Crystal	Case	Method	Remark	Monolayer formation energy per molecule from the uncoated substrate and the vapor (negative values favorable) [eV]
bare AlN(10-10)	ordered monolayer of the carboxylic acid C7H6O2 (R-COOH → RCOO* + H*, R = phenyl, H* on a surface anion), 2.59 molecules per nm², 2 per cell	optB88-vdW on rev-vdW-DF2 geometries	not checked against measurements	-5.02